{"formula": "ScNiPt2", "sg": "P4/mmm", "xc": "r2SCAN", "absolute value of the spin moment μ_S at the Ni site (SOC included) [μB]": 0.61, "net μ_spin (SOC) [μB per formula unit]": 0.64}
{"formula": "Li3InAs2", "sg": "Ibam", "xc": "r2SCAN", "formation energy per atom [eV/atom]": -0.62}
{"formula": "CsMgSbS3", "sg": "P21/m", "xc": "r2SCAN+rVV10", "electron mass parallel to the b-axis [m_0]": 0.20, "effective mass of electrons along the crystallographic a axis [m_0]": 2.8}
{"formula": "MgAg3Zn4", "sg": "Immm", "xc": "r2SCAN", "silver 4d density of states at the Fermi energy per eV per silver atom": 0.033, "zinc 3d density of states at the Fermi energy per eV per zinc atom": 0.004}
{"formula": "Ca3UNp2N6", "sg": "C2/m", "xc": "r2SCAN", "volume magnetization μ_0M [T]": 0.51, "spin polarization ratio at the Fermi level [%]": 100}
{"formula": "C14H13N3O3", "sg": "Cc", "xc": "r2SCAN + SOC", "energy separation of the spin-split valence bands [meV]": 0.00, "conduction-band spin splitting Δ_c [meV]": 0.00}
{"formula": "MnInWO6", "sg": "P42nm", "xc": "r2SCAN+U", "volume magnetization μ_0M [T]": 0.45}
{"formula": "CsLiBeH4", "sg": "P21/m", "xc": "HSE06", "computed direct band gap [eV]": 5.49, "computed energy gap including spin-orbit interaction [eV]": 5.24}
{"formula": "Sr2LaMoO6", "sg": "P21/c", "xc": "r2SCAN+U", "conduction-band effective mass [m_0]": 1.50}
{"formula": "Ag2Ni2TeO6", "sg": "C2/m", "xc": "r2SCAN+U", "electron effective mass for density of states calculations [m_0]": 0.32, "300 K effective density of conduction-band states N_C [cm^-3]": 4.5e+18, "CB1–CB2 separation within the CBM spin channel [eV]": 2.60, "hole effective mass m_h* [m_0]": 1.9, "valence-band density-of-states effective mass [m_0]": 7.0, "VB effective density of states at 300 K [cm^-3]": 4.7e+20}
{"formula": "Ca2Ga2Si", "sg": "C2/m", "xc": "r2SCAN", "stiffness matrix element C11 [GPa]": 91.6, "stiffness matrix element C12 [GPa]": 26.5, "stiffness matrix element C13 [GPa]": 31.2, "stiffness matrix element C22 [GPa]": 117, "stiffness matrix element C23 [GPa]": 32.3, "stiffness matrix element C33 [GPa]": 98.6}
{"formula": "K4TlCl5", "sg": "Immm", "xc": "HSE06", "computed direct band gap [eV]": 4.87, "computed energy gap including spin-orbit interaction [eV]": 4.38, "computed smallest same-k valence-to-conduction gap with SOC [eV]": 4.43}
{"formula": "Ag5Al4", "sg": "P-1", "xc": "r2SCAN", "silver 4d density of states at the Fermi energy per eV per silver atom": 0.034, "aluminum 3p density of states at the Fermi energy per eV per aluminum atom": 0.22}
{"formula": "Sc2Te2S2O13", "sg": "P-1", "xc": "r2SCAN", "ratio of bulk modulus to shear modulus": 1.21, "longitudinal speed of sound [km/s]": 4.64, "S-wave velocity V_S [km/s]": 2.91, "average sound velocity [km/s]": 3.20, "Debye temperature [K]": 401, "κ_L,min [W/(m·K)]": 1.0}
{"formula": "Li2PrCoH8", "sg": "P-3m1", "xc": "HSE06", "remark": "4f levels left out", "computed electronic band gap [eV]": 2.15}
{"formula": "V3BO6", "sg": "Pnma", "xc": "r2SCAN+U", "formation energy per atom [eV/atom]": -2.58}